- (010)-oriented Mg2CdZnO4 surface (Cm, monoclinic), 8.4 Å thick: HSE06 calculated band gap Eg 3.07 eV